Q: What does r2SCAN meta-GGA give for CaInGa4 (P6/mmm)?
A: The mean Bader effective charge QB of Ca is 1.35 e, the mean Bader effective charge QB of In is 0.12 e and the mean Bader effective charge QB of Ga is -0.37 e.